Simulation summary

[r2SCAN+rVV10] otherwise H-covered 4H-SiC(11-20), band of the Si-H stretch of SiH bonded to three C (mixed with the Si-H stretch of SiH3 bonded to C; the lower in wavenumber of 2 such; 2 modes per cell) at the reacting site after the step SiH4(g) → SiH3* + H* (at two bonded surface atoms (bare Si and bare C)), 1.1 nm² cell (remark: the product may have lower forms): ⟨d⟩ of the stretching bonds = 1.489 Å, bond-projected interatomic force constant in Cartesian coordinates = 15.5 eV/Å², band composition (share of the assigned motion) = 75 %
[r2SCAN+rVV10] clean Si(111)-2×2 with adatoms, band of the symmetric Si-H stretch of SiH2 bonded to two Si (one mode per cell) at the reacting site after the step Si2H6(g) → Si2H5* + H* (at an adatom and the nearest rest atom (bare Si and bare Si)), 1.5 nm² cell (remark: the product may have lower forms): ⟨d⟩ of the stretching bonds = 1.491 Å, bond-projected interatomic force constant in Cartesian coordinates = 16.1 eV/Å²
[rev-vdW-DF2] clean (-111) surface of HfO2 in the monoclinic phase, band of the C-H stretch of CH3 bonded to N (the 3rd highest in wavenumber of 3 such; one mode per cell) at the reacting site after the step SiMe3(NMe2) → SiMe3* + NMe2*, 1.3 nm² surface cell (remark: the product may have lower forms): ⟨d⟩ of the stretching bonds = 1.127 Å
[DFT (PBEsol)] a-SiO2 terminated by OH at an areal density of 4.1 nm⁻², band of the O-H stretch of hydrogen-bonded OH bonded to Si (one mode per cell) at the reacting site before the step O-H* + Si(nPr)(OMe)3 → O-Si(nPr)(OMe)2* + MeOH, 1.5 nm² surface cell (remark: one small patch, and a learned potential made the glass): ⟨d⟩ of the stretching bonds = 0.991 Å
[rev-vdW-DF2] AlN(10-10) passivated with one NH2 group on every outermost Al and one H atom on every outermost N, band of the N-H stretch of weakly hydrogen-bonded NH bonded to three Al (one mode per cell) at the reacting site before the step N-H* + MoO2Cl2 → N-MoO2Cl* + HCl, 0.9 nm² surface cell: ⟨d⟩ of the stretching bonds = 1.040 Å
[rev-vdW-DF2] hydrogen-terminated germanium (100)-(2×1) with one hydrogen atom at each end of every dimer, band of the Ge-H stretch of GeH bonded to three Ge (one mode per cell) at the reacting site before the step Ge-H* + SiMe3(NMe2) → Ge-SiMe3* + HNMe2, 1.3 nm² surface cell: ⟨d⟩ of the stretching bonds = 1.557 Å
[rev-vdW-DF2] clean Si0.75Ge0.25(001)-2×1, band of the Si-Ge stretch of GeH3 bonded to Si (mixed with the motion of the slab's own bonds; one mode per cell) at the reacting site after the step GeH4(g) → GeH3* + H* (at the two atoms of one dimer (bare Si and bare Si)), 2.4 nm² surface cell (remark: the product may have lower forms): ⟨d⟩ of the stretching bonds = 2.388 Å
[DFT (PBEsol)] β-Si3N4(0001) with 6.0 NH2 and 6.0 NH per nm², band of the symmetric N-H stretch of hydrogen-bonded NH2 bonded to Hf and Si (one mode per cell) at the reacting site before the step N-HfCl3* + NH3 → N-HfCl2(NH2)* + HCl (earlier: HfCl4 binds at N-H and loses Cl as HCl), 1.5 nm² cell: ⟨d⟩ of the stretching bonds = 1.033 Å
[r2SCAN+rVV10] hydroxylated wurtzite ZnO(0001), with 5.6 bridging OH per nm², band of the Si-O stretch of O bonded to Si and two Zn (one mode per cell) at the reacting site after the step O-H* + SiMe3(NMe2) → O-SiMe3* + HNMe2, 1.1 nm² cell (remark: the slab has an unscreened polarization field; the product may have lower forms): ⟨d⟩ of the stretching bonds = 1.630 Å, bond-projected interatomic force constant in Cartesian coordinates = 26.3 eV/Å², band composition (share of the assigned motion) = 69 %
[rev-vdW-DF2] hydroxylated m-ZrO2(-111) with 4.5 bridging OH/nm², band of the O-H stretch of OH bonded to two Zr (the lower in wavenumber of 2 such; one mode per cell) at the reacting site after the step O-H* + HfCl4 → O-HfCl3* + HCl, 1.3 nm² surface cell (remark: the product may have lower forms): ⟨d⟩ of the stretching bonds = 0.978 Å
[rev-vdW-DF2] hydroxylated α-Al2O3(1-102) with terminal and bridging OH densities of 4.1 and 4.1 nm⁻², band of the O-H stretch of hydrogen-bonded OH bonded to three Al (5 modes per cell), 1.2 nm² surface cell: ⟨d⟩ of the stretching bonds = 1.030 Å
[rev-vdW-DF2] clean Al(111) surface, band of the Mo-O stretch of O bonded to Mo (one mode per cell) at the reacting site after the step MoOCl4 → MoOCl3* + Cl*, 1.1 nm² surface cell (remark: the product may have lower forms): ⟨d⟩ of the stretching bonds = 1.684 Å